First-principles data

1. AlN (aluminum nitride) (space group P6_3mc), interstitial N at the threading mixed (a+c) dislocation, b = 1/3⟨11-23⟩, line direction [0001], slip plane (1-100), lowest-energy core found, one defect every 10.0 Å along the line: DFT (r2SCAN) (remark: this method missed its lab check in Si; the core shifts or is rebuilt, so it depends on the defects' spacing; may not be converged with the cell's size) defect–dislocation binding energy for q = -1, positive for attraction 4.76 eV, defect–dislocation binding energy for q = +1, positive for attraction 3.73 eV, defect–dislocation binding energy for q = 0, positive for attraction 4.13 eV, defect–dislocation binding energy for q = -3, positive for attraction 6.82 eV
2. Si (silicon) (space group Fd-3m), Pb_Si at the 90° Shockley partial, Burgers vector 1/6⟨112⟩, line along ⟨110⟩, glide plane (111), core structure: glide set, with the single-period reconstruction, one defect per 15.4 Å of line: HSE06 on r2SCAN geometries (remark: the same calculation in r2SCAN missed its lab check) defect–dislocation binding energy for q = 0, positive for attraction 0.60 eV